Computed values

We ran r²SCAN on TaPt3 in contact with 4H-SiC(000-1) and found that its specific interfacial energy is 1.25 J/m^2.

When I4/m Ta4N5(100) on top of P6_3/mmc Ta3AlC2(0001) is calculated with r2SCAN+rVV10, the work of separation is 3.96 J/m^2, the shortest interfacial contact distance is 2.17 Å and the contact potential difference is -1.58 eV.

When Imma Zn2SnO4(010) [spinel (110)] contacted by P6_3/mmc Zr2InN(0001) is calculated with r2SCAN+rVV10 with HSE06 band edges (remark: this method failed a lab check: a barrier's change between two metals on one substrate), the electron Schottky barrier is -0.15 eV and the hole Schottky barrier is 2.97 eV.

We ran r2SCAN+rVV10 with HSE06 band edges on F-43m GaN(110) contacted by Pmn2_1 WTe2(001) (remark: this method failed a lab check: a barrier's change between two metals on one substrate) and found that its electron Schottky barrier is 1.35 eV and its hole Schottky barrier is 1.65 eV.